Simulation summary

With r²SCAN+rVV10, we obtain for hexagonal tungsten mononitride [P6_3/mmc] an average DOS within approximately ±0.4 eV of the Fermi level of 0.320 states/eV per atom.

With rSCAN, we obtain for Sn3Si5C4 [Pm] an average DOS within approximately ±0.4 eV of the Fermi level of 0.240 states/eV per atom.

Calculations on a neutral Si vacancy (site 3 of 4) in trigonal GeSi4C4Sn [P3m1] (30 atoms/cell) with r²SCAN+rVV10 yield an average DOS within approximately ±0.4 eV of the Fermi level of 0.192 states/eV per atom.

With GGA-PBE, we obtain for a neutral C vacancy (site 1 of 4) in triclinic Zr2Ta5C7 [P-1] (28 atoms/cell) an average DOS within approximately ±0.4 eV of the Fermi level of 0.294 states/eV per atom.

Calculations on a substitutional Sc impurity at the Ta site in monoclinic TiNb2TaC4 [P2/m] (substitution level 1/4) with GGA-PBEsol yield an average DOS within approximately ±0.4 eV of the Fermi level of 0.317 states/eV per atom.

With optB88-vdW, we obtain for rhombohedral Hf4C3N [R-3m] an average DOS within approximately ±0.4 eV of the Fermi level of 0.145 states/eV per atom.

With GGA-PBE, we obtain for monoclinic ordered PtGe0.5Si0.5 [P2_1/m] an average DOS within approximately ±0.4 eV of the Fermi level of 0.282 states/eV per atom.

With DFT-LDA, we obtain for a neutral Mo vacancy (site 2 of 2) in monoclinic Mo2RuN3 [Cc] (36 atoms/cell) an average DOS within approximately ±0.4 eV of the Fermi level of 0.520 states/eV per atom.

With DFT-LDA, we obtain for a substitutional As impurity at the Sb site (next to 6 Cr) in trigonal Cr3NiSb4 [P-3m1] (x_As = 6.25%) an average DOS within approximately ±0.4 eV of the Fermi level of 0.711 states/eV per atom, a spin polarisation of the electronic states near the Fermi level of -0.20 %, a total magnetic moment per cell of 31.72 μ_B and a maximum site-projected spin moment of 2.854 μ_B.

With SCAN, we obtain for tetragonal Co2ZrSi2 [I4/mmm] an average DOS within approximately ±0.4 eV of the Fermi level of 0.457 states/eV per atom.

Calculations on Ga substituting for Ge (site 2 of 5) in WGeSi [Cm] (1 in 15) with GGA-PBE yield an average DOS within approximately ±0.4 eV of the Fermi level of 0.219 states/eV per atom.

With DFT-LDA, we obtain for orthorhombic Zr2Sc4VTe2 [Amm2] an average DOS within approximately ±0.4 eV of the Fermi level of 0.838 states/eV per atom and an alloy formation enthalpy from the P-62m parent compounds Zr6VTe2 and Sc6VTe2 of -28.95 meV/atom.

With WC+SOC, we obtain for trigonal SnSi5 [P-3m1] an average DOS within approximately ±0.4 eV of the Fermi level of 0.103 states/eV per atom.

With GGA-PBE, we obtain for AlNi [R-3m] an average DOS within approximately ±0.4 eV of the Fermi level of 0.504 states/eV per atom.

With SCAN, we obtain for a substitutional Al impurity at the Mg site in hexagonal MgYTl [P-62m] (x_Al = 16.7%) an average DOS within approximately ±0.4 eV of the Fermi level of 0.358 states/eV per atom.

Calculations on Ni substituting for Co (6-fold site) in Co9S8 [I4/mmm] (1 in 18) with r²SCAN yield an average DOS within approximately ±0.4 eV of the Fermi level of 0.449 states/eV per atom.

Calculations on a substitutional Ni impurity at the Pt site in rhombohedral Ru2Pt [R32] (x_Ni = 12.5%) with GGA-PBEsol yield an average DOS within approximately ±0.4 eV of the Fermi level of 1.116 states/eV per atom.

With r²SCAN+SOC, we obtain for NbWCN [Pmm2] an average DOS within approximately ±0.4 eV of the Fermi level of 0.108 states/eV per atom.

Calculations on orthorhombic Ta2NbGe6 [C222] with GGA-PBE yield an average DOS within approximately ±0.4 eV of the Fermi level of 0.346 states/eV per atom and an alloy formation enthalpy from the P6222 parent compounds TaGe2 and NbGe2 of -1.193 meV/atom.

With r²SCAN, we obtain for a neutral Si vacancy (4-fold site) in tetragonal ZrCuSi2 [P4/nmm] (32 atoms/cell) (remark: doubtful) an average DOS within approximately ±0.4 eV of the Fermi level of 0.384 states/eV per atom.

Calculations on a neutral Cs self-interstitial in vacancy-ordered double perovskite caesium hexachloromolybdate(IV) (36 atoms/cell) with r²SCAN (remark: doubtful) yield an average DOS within approximately ±0.4 eV of the Fermi level of 0.281 states/eV per atom and a spin polarisation of the electronic states near the Fermi level of 99.98 %.

Calculations on a neutral H interstitial in trigonal SrZn2Sb2 [P-3m1] (30 atoms/cell) with GGA-PBEsol yield an average DOS within approximately ±0.4 eV of the Fermi level of 0.115 states/eV per atom.

Calculations on a substitutional vanadium impurity at the Ti site in C54 titanium disilicide (x_V = 8.33%) with r²SCAN yield an average DOS within approximately ±0.4 eV of the Fermi level of 0.324 states/eV per atom.

With r²SCAN, we obtain for a neutral Sc vacancy in hexagonal YSc3B8 [P6/mmm] (24 atoms/cell) an average DOS within approximately ±0.4 eV of the Fermi level of 0.233 states/eV per atom.